Computed values

We ran DFT-r2SCAN on VHfAlO6 (No. 11) and found that its average volume per atom is 12.0 Å3/atom.

We ran DFT-HSE06 on Al2AgLiTe4 (No. 7) and found that its calculated band gap is 2.80 eV.